Crystal & Symmetry & Functional & Net magnetic moment [μB per atom] \\
\hline
CuPdO3 & P-1 & r²SCAN+U & 0.00 \\